Calculated properties

According to hybrid DFT (HSE06), TaW<sub>2</sub>MoTcO<sub>15</sub> [P2<sub>1</sub>] has a calculated VBM–CBM gap of 1.77 eV.
According to DFT (r2SCAN), Hf<sub>6</sub>Zr<sub>7</sub>AsN<sub>12</sub> [P-6m2] has an atomic volume of 12.4 Å³/atom.
According to DFT (r2SCAN), NbMo<sub>3</sub>Co<sub>4</sub>Si<sub>4</sub> [Pm] (remark: the magnetic order is undecided) has a net spin moment of 0.21 μB per atom.
At the r2SCAN+rVV10 level, K<sub>3</sub>TaF<sub>8</sub> (potassium octafluorotantalate(V)) [P6<sub>3</sub>mc] shows an E<sub>f</sub> of -3.44 eV/atom.